Calculations on trigonal CdSiTe₃ [P3̄1m] with r²SCAN+D4 yield a theoretical density of 5.72 g cm⁻³ and a N(EF) of 0.761 per eV per atom.
With r²SCAN+rVV10, we obtain for hexagonal In₂Zn₄O₇ [P6₃/mmc] a theoretical density of 6.16 g cm⁻³, a decomposition energy (negative if stable) of 82 meV per atom and a cohesive energy of 4.14 eV per atom.
With r²SCANh, we obtain for Cu6TiSi2S9 [Imm2] a theoretical density of 4.01 g cm⁻³.
Calculations on cubic MoNb₂Zr₃O [Fd3̄m] with PBEsol yield a theoretical density of 7.98 g cm⁻³, a decomposition energy (negative if stable) of 36 meV per atom and a N(EF) of 0.91 per eV per atom.
Calculations on siliceous ferrierite (SiO₂) [Immm] with r2SCAN yield a theoretical density of 1.77 g cm⁻³, a decomposition energy (negative if stable) of 19 meV per atom and a cohesive energy of 6.45 eV per atom. When SiO2 (hexagonal quartz-like) is measured, the density is 2.65 g/cm³. When SiO2 (phase not stated) is measured, the cohesive energy is 6.43 eV per atom (heats of formation).
Calculations on In2WN4 [I-42d] with r²SCAN+rVV10 yield a theoretical density of 7.37 g cm⁻³, a decomposition energy (negative if stable) of 97 meV per atom and a cohesive energy of 4.91 eV per atom.
Calculations on monoclinic AlLaSr₂Ge₂O₉ [C2/c] with r2SCAN yield a theoretical density of 4.44 g cm⁻³, a decomposition energy (negative if stable) of 37 meV per atom and a cohesive energy of 5.82 eV per atom.
Calculations on orthorhombic Ga₂Se₅ [P2₁2₁2] with r²SCAN+rVV10 yield a theoretical density of 4.97 g cm⁻³, a decomposition energy (negative if stable) of 19 meV per atom and a cohesive energy of 3.27 eV per atom.
With r2SCAN, we obtain for tetragonal InO [I4/mmm] a theoretical density of 5.96 g cm⁻³, a decomposition energy (negative if stable) of -4 meV per atom and a cohesive energy of 4.15 eV per atom.
With r²SCAN+rVV10, we obtain for Sb8Se9S3 [P-1] a theoretical density of 5.44 g cm⁻³, a decomposition energy (negative if stable) of 3 meV per atom and a cohesive energy of 3.09 eV per atom.
With r²SCAN+rVV10, we obtain for chalcopyrite NaPN₂ [I4̄2d] a theoretical density of 3.20 g cm⁻³, a decomposition energy (negative if stable) of -227 meV per atom and a cohesive energy of 4.42 eV per atom.
With r2SCAN, we obtain for MnFe2Co [F-43m] a theoretical density of 7.81 g cm⁻³, a decomposition energy (negative if stable) of 159 meV per atom, a cohesive energy of 4.32 eV per atom and a N(EF) of 0.94 per eV per atom.
With r2SCAN, we obtain for ZnIn2SnP4 [I-42m] a theoretical density of 4.62 g cm⁻³, a decomposition energy (negative if stable) of 7 meV per atom and a cohesive energy of 3.20 eV per atom.
Calculations on trigonal CoCuTe₂ [P3̄m1] with r2SCAN yield a theoretical density of 8.10 g cm⁻³, a cohesive energy of 3.31 eV per atom and a N(EF) of 0.357 per eV per atom.
With r2SCAN, we obtain for trigonal Be₂ZnSe₃ [P3m1] a theoretical density of 4.66 g cm⁻³, a decomposition energy (negative if stable) of 38 meV per atom and a cohesive energy of 3.65 eV per atom.
With rev-vdW-DF2, we obtain for rhombohedral Li₃O₂F [R3̄c] a theoretical density of 2.36 g cm⁻³ and a decomposition energy (negative if stable) of 47 meV per atom.
Calculations on monoclinic VAlO₄ [C2/m] with r2SCAN yield a theoretical density of 3.71 g cm⁻³, a decomposition energy (negative if stable) of 10 meV per atom and a cohesive energy of 6.11 eV per atom.
With r²SCAN+D4, we obtain for trigonal GaGeSe [P3m1] a theoretical density of 5.09 g cm⁻³ and a decomposition energy (negative if stable) of 7 meV per atom.
With PBEsol, we obtain for Ca3V2O8 [P21/c] a theoretical density of 2.60 g cm⁻³ and a decomposition energy (negative if stable) of 11 meV per atom. When Ca3V2O8 (II, trigonal, R3c) is measured, the density is 3.177 g/cm³ (X-ray).
Calculations on trigonal Mg₁₂LuLiSe₁₃S [P3m1] with r²SCAN+rVV10 yield a theoretical density of 4.41 g cm⁻³, a decomposition energy (negative if stable) of 25 meV per atom and a cohesive energy of 3.88 eV per atom.
With r2SCAN, we obtain for monoclinic VNbLaSrO₆ [P2₁] a theoretical density of 6.17 g cm⁻³, a decomposition energy (negative if stable) of 23 meV per atom, a cohesive energy of 6.57 eV per atom and a N(EF) of 0.23 per eV per atom.
Calculations on rhombohedral Be₃N₂ [R3m] with r²SCAN+rVV10 yield a theoretical density of 2.71 g cm⁻³, a decomposition energy (negative if stable) of 53 meV per atom and a cohesive energy of 5.46 eV per atom. When Be3N2 (cubic D5_3, Ia-3) is measured, the density is 2.73 g/cm³.
With r²SCAN+rVV10, we obtain for trigonal Sn₃AgPt₂Zr₂Tm [P3m1] a theoretical density of 10.04 g cm⁻³ and a decomposition energy (negative if stable) of 39 meV per atom.
Calculations on Ti4Pt3 [I4/mmm] with PBEsol yield a theoretical density of 11.91 g cm⁻³, a decomposition energy (negative if stable) of 124 meV per atom and a N(EF) of 1.38 per eV per atom.